compound; symmetry; functional; result
Ti2Mn2Ir2GaGe; P-4m2; r2SCAN meta-GGA; "EFG tensor eigenvalue Vzz for Ir -6.39 ×10²¹ V/m²; (Vxx − Vyy)/Vzz at the Ir site 0.60"
Ge6Ir7Tm4; Im-3m; r2SCAN meta-GGA; "EFG tensor eigenvalue Vzz for Ge 0.32 ×10²¹ V/m²; magnitude of CQ(Ge) 1.53 MHz; highest nuclear quadrupole resonance frequency of germanium 0.255 MHz"
Ag2Au4Ba; I4/mmm; r2SCAN meta-GGA; "EFG tensor eigenvalue Vzz for Au -16.3 ×10²¹ V/m²; (Vxx − Vyy)/Vzz at the Au site 0.72"
AuSc2Zn2; I4mm; r2SCAN meta-GGA; "EFG tensor eigenvalue Vzz for Au -16.8 ×10²¹ V/m²; (Vxx − Vyy)/Vzz at the Au site 0.00; magnitude of CQ(Au) 222 MHz; highest nuclear quadrupole resonance frequency of gold 111 MHz"
AgPt6W; P4/mmm; r2SCAN meta-GGA; EFG tensor eigenvalue Vzz for W 0.61 ×10²¹ V/m²
Cr2RhIr5; Amm2; r2SCAN meta-GGA; EFG tensor eigenvalue Vzz for Rh -1.55 ×10²¹ V/m²
Bi2IrO6; Pc; r2SCAN meta-GGA; "EFG tensor eigenvalue Vzz for Ir -30.8 ×10²¹ V/m²; (Vxx − Vyy)/Vzz at the Ir site 0.21; magnitude of CQ(Ir) 607 MHz; highest nuclear quadrupole resonance frequency of iridium 306 MHz"
SrIr2Zn2B; P4/mmm; r2SCAN meta-GGA; "EFG tensor eigenvalue Vzz for Ir -23.8 ×10²¹ V/m²; (Vxx − Vyy)/Vzz at the Ir site 0.51"
C6H13HgNO2Se; P21; r2SCAN+rVV10; "EFG tensor eigenvalue Vzz for Hg -81.3 ×10²¹ V/m²; (Vxx − Vyy)/Vzz at the Hg site 0.04"
Gd6O12Os; R-3; r2SCAN meta-GGA; "EFG tensor eigenvalue Vzz for Os -16.8 ×10²¹ V/m²; (Vxx − Vyy)/Vzz at the Os site 0.90"
Ir2Mg3Y3Zn; P-62m; r2SCAN meta-GGA; "EFG tensor eigenvalue Vzz for Ir 15.0 ×10²¹ V/m²; (Vxx − Vyy)/Vzz at the Ir site 0.00; magnitude of CQ(Ir) 295 MHz; highest nuclear quadrupole resonance frequency of iridium 148 MHz"
NiPt4Zn3; I4/mmm; r2SCAN meta-GGA; "EFG tensor eigenvalue Vzz for Pt 15.9 ×10²¹ V/m²; (Vxx − Vyy)/Vzz at the Pt site 0.28"